| Compound | Case | Theory | Remark | ¹⁷O quadrupolar coupling constant C_Q [MHz] |
|---|---|---|---|---|
| amorphous InGaZnO4 of low density (5.24 g/cm³) | O atom (bonded to 2 In and 2 Zn; 3.85 Å from the defect) at an O vacancy holding one H (charge -1; as H on metal; the missing O was bonded to 1 Ga and 2 Zn; nearest metals Zn at 1.6 Å, Ga at 1.7 Å, Zn at 2.1 Å, Zn at 2.8 Å and Zn at 3.7 Å) | LAK on r2SCAN geometries | such values missed their lab check; a learned potential made the glass; it may ionize in a larger cell; metals trap two of the electrons, and in HSE06 such forms are almost never as stable as charge +1; the sign means little, as η is near 1 | 1.38 |